| formula | space group | system | functional | remark | result |
|---|---|---|---|---|---|
| In₃AlSb₄ | I-42m, No. 121 | Inᵢ | HSE06 hybrid DFT | further charges may be stable | charge-state transition level (+/0) referenced to the VBM 0.83 eV; charge-state transition level (+/0) under the CBM 0.00 eV |
| Na₃DyCl₆ | P2₁/c, No. 14 | Ca_Dy, growth conditions most conducive to defect formation | r2SCAN+rVV10 with HSE06 band edges | further charges may be stable | defect formation energy at the valence band maximum (q = 0) 1.38 eV; defect formation energy at the valence band maximum (q = -1) 3.27 eV |
| Sc₃RuGa₂ (100) | P4/mmm, No. 123 | terminated by half a plane of Sc, with RuGa₂ beneath | r2SCAN meta-GGA | - | outward relaxation of surface Sc atoms relative to the slab center -0.17 Å |
| half-Heusler ScAuSn | F-43m, No. 216 | B_Sn | r2SCAN with HSE06 band edges | - | charge-state transition level (0/−) referenced to the VBM 0.03 eV; charge-state transition level (0/−) under the CBM 0.28 eV |